Formula & Case & Method & Remark & Backward activation energy E_a,b (adsorbed products as reference) [eV] \\
\hline
β-Si3N4(0001) (OH: 6.0 nm⁻², NH: 6.0 nm⁻²) & etch step (*N)2(*NH)Si(OH) + HF(g) → (*N)2(*NH)SiF + H2O(g) (HF replacing OH, with a neighbouring group of the surface as the proton's relay), 1.50 nm² cell & HSE06-D3(BJ)//r2SCAN+rVV10 with a CCSD(T) cluster correction & r2SCAN+rVV10 missed its lab check on barriers; a higher saddle may lie on the way; the saddle covers only a later part of the step; the saddle covers only part of the step; the surface is metastable, as it has a lower form & 2.24 \\